At the DFT-r2SCAN level, S at the bcc Mo Σ3(110) twist grain boundary (A = 0.84 nm² per solute) (remark: only its sign was checked against measurements) shows a Rice-Wang change in cleavage work per impurity atom (negative when embrittling), impurity left in place on cleavage of -2.59 eV and a Δ(2γ_int), solute left at its as-cleaved site of -0.49 J/m^2. At the RPBE level, S solute at the Σ7(321)[$\bar{1}$11] STGB of fcc Cu (A = 0.96 nm² per solute) (remark: only its sign in r2SCAN was checked against measurements) shows a change in ideal work of separation per segregant atom, Rice-Wang thermodynamic model, segregant at its most favourable site on either fracture surface (negative if embrittling) of -1.26 eV.